DFT results

- one-layer-thick 2D MoS₂, one impact of a neutral 5 eV O atom, incident along the normal, aimed at a point 0.1 Å from the highest Mo atom, on a line that passes 1.77 Å from S at the top and 1.80 Å from S at the top, slab at 0 K, depths below the host's highest atom, negative above it: r2SCAN molecular dynamics (remark: one trajectory, not a mean) projectile depth after 1.2 fs -2.86 Å, projectile depth after 9.2 fs -2.23 Å, projectile depth after 17.3 fs -1.60 Å, projectile depth after 25.8 fs -0.98 Å, projectile depth after 35.2 fs -0.37 Å, projectile depth after 50 fs -0.05 Å
- Cu(111) loaded with 9.1 Cl per nm², starting from the bare surface, one impact of a neutral 35 eV Ar atom, incident along the normal, aimed at a point 0.1 Å from the middle of the widest gap between the top atoms, on a line that passes 0.09 Å from Cu 0.5 Å below the top and 1.39 Å from Cu 2.5 Å below the top, slab at 0 K, depths below the host's highest atom, negative above it: r2SCAN molecular dynamics (remark: one trajectory, not a mean) projectile depth after 1 fs -3.49 Å, projectile depth after 6 fs -2.84 Å, projectile depth after 11 fs -2.19 Å, projectile depth after 16 fs -1.54 Å, projectile depth after 21.4 fs -0.90 Å, projectile depth after 23.9 fs -0.71 Å
- Br/Si(100)-(2×1) (two Br per dimer, one on each atom), one impact of a neutral 50 eV Ar atom, incident at 55° from the normal, on a line that passes 1.80 Å from Br 2.1 Å above the top and 1.84 Å from Br 2.1 Å above the top, slab at 0 K, depths below the host's highest atom, negative above it: r2SCAN molecular dynamics (remark: one trajectory, not a mean) projectile depth after 26 fs -3.45 Å, projectile depth after 30.4 fs -3.10 Å, projectile depth after 77.1 fs -0.14 Å, projectile depth after 104.2 fs 1.27 Å, projectile depth after 133.9 fs 0.58 Å, projectile depth after 224.8 fs -2.80 Å
- clean (110) surface of tungsten, one impact of a neutral 25 eV Kr atom, incident along the normal, on a line that passes 0.87 Å from W at the top and 0.84 Å from W 2.1 Å below the top, slab at 0 K, depths below the host's highest atom, negative above it: r2SCAN molecular dynamics (remark: one trajectory, not a mean) projectile depth after 1.3 fs -4.30 Å, projectile depth after 9.8 fs -3.65 Å, projectile depth after 18.4 fs -3.00 Å, projectile depth after 27 fs -2.35 Å, projectile depth after 36.2 fs -1.71 Å, projectile depth after 42.9 fs -1.36 Å